Calculated properties

Na4Np3VS8 [No. 166]
functional: r2SCAN
Fermi-level density of states: 0.17 per eV per atom

ScCrAl5 [P4/mmm]
functional: r2SCAN
magnetic moment: 0.00 μB per atom

RbBa2PtO4 [I4/mmm]
functional: r2SCAN
V_zz(Rb): 13.7 ×10²¹ V/m²
asymmetry parameter η of the Rb EFG tensor: 0.00
size of the Rb NMR quadrupolar coupling C_Q: 44.3 MHz
highest ν_NQR(Rb): 22.1 MHz
V_zz(Ba): 4.68 ×10²¹ V/m²
asymmetry parameter η of the Ba EFG tensor: 0.00

Li2CoCl4 [P2/m]
functional: r²SCAN+U
occupation n_3d per Co atom: 7.2
Co 3d-band center vs. VBM (occupied states): -2.79 eV
occupation n_3p per Cl atom: 5.7
Cl 3p-band center vs. VBM (occupied states): -1.96 eV

Hf3TaMn3Fe5 [No. 156]
functional: r2SCAN
volume per atom: 14.4 Å3/atom

CaRhPdSn2 [P4/nmm]
functional: r2SCAN
spectral width of the indefinite-permittivity range: 0.00 eV
mean ε2 over 800–2500 nm (interband only, no Drude term): 35

TlLuTe2 [No. 166]
functional: r²SCAN+rVV10
B/G ratio: 1.62
longitudinal speed of sound: 2.93 km/s
v_t: 1.70 km/s
average acoustic velocity: 1.89 km/s
T_Debye: 176 K
lower limit of lattice thermal conductivity: 0.34 W m-1 K-1

In4SnTe7 [No. 31]
functional: r²SCAN+rVV10
electron band mass: 0.49 m_0

Sr2Ca3Ga5Si5 [P-6m2]
functional: r2SCAN
interband contribution to ε_2 at 3 eV: 13
interband contribution to ε_2 at 5 eV: 7.5

NaGaCr2O8 [C2/m]
functional: r²SCAN shifted to the HSE06 gap
direct absorption edge (α = 1 μm⁻¹): 3.69 eV
calculated absorption onset relative to the band gap: 0.08 eV
direct absorption edge (α = 10 μm⁻¹): 3.98 eV
direct contribution to the absorption coefficient at 589 nm: 0.00 per μm
maximum theoretical PV efficiency for a 0.5-micrometer-thick absorber (direct absorption only): 0.6 %

Hg2SeBrCl [C2/m]
functional: r²SCAN+rVV10
Bader partial charge averaged over Hg sites: 0.59 e
Bader partial charge averaged over Se sites: -0.19 e
Bader partial charge averaged over Br sites: -0.49 e
Bader partial charge averaged over Cl sites: -0.50 e

Zr2SnN [No. 166]
functional: r2SCAN
V_zz(N): 0.22 ×10²¹ V/m²
asymmetry parameter η of the N EFG tensor: 0.00
size of the N NMR quadrupolar coupling C_Q: 0.111 MHz
highest ν_NQR(N): 0.083 MHz

Hf3Rh [No. 123]
functional: r2SCAN
occupation n_5d per Hf atom: 3.0
hafnium 5d band centre (filled states only, Fermi level at zero): -1.82 eV
occupation n_4d per Rh atom: 8.3
rhodium 4d band centre (filled states only, Fermi level at zero): -3.17 eV

Gd3NCl6 [P-1]
functional: r2SCAN
elastic constant C45: 2.1 GPa
elastic constant C46: -1.0 GPa
elastic constant C56: 2.3 GPa

Sc5As4Te [Immm]
functional: r2SCAN
elastic constant C11: 164 GPa
elastic constant C12: 31.8 GPa
elastic constant C13: 66.3 GPa
elastic constant C22: 194 GPa
elastic constant C23: 31.2 GPa
elastic constant C33: 160 GPa

ScZr2Se [No. 63]
functional: r2SCAN
Fermi-level density of states: 0.56 per eV per atom

BaAgBe2Cl8 [No. 148]
functional: r2SCAN
ΔE_f: -1.65 eV per atom

Na4PbCl6 [Cmcm]
functional: r²SCAN shifted to the HSE06 gap+SOC
refractive index n along [100] at λ = 589 nm: 1.87
refractive index at 589 nm for light polarized along b: 1.82
refractive index n_c at 589 nm: 1.80

C17H15ClN2O5 [No. 2]
functional: r²SCAN+rVV10
volume per atom: 9.6 Å3/atom

Tl5PaTe4 [C2/m]
functional: HSE06
calculated band gap E_g: 0.00 eV

Y2HfO5 [Pnma]
functional: r2SCAN
incompressibility: 160 GPa

ScRhIrZn [No. 216]
functional: r2SCAN
volume per atom: 14.9 Å3/atom

PbS [No. 186]
functional: r²SCAN+rVV10
occupation n_6s per Pb atom: 1.9
Pb 6s-band center vs. VBM (occupied states): -7.60 eV
occupation n_6p per Pb atom: 1.5
occupation n_3p per S atom: 4.7
S 3p-band center vs. VBM (occupied states): -2.82 eV

Ag5Cl2F3 [No. 12]
functional: r2SCAN
energy separation ΔE to the next valence band: 0.01 eV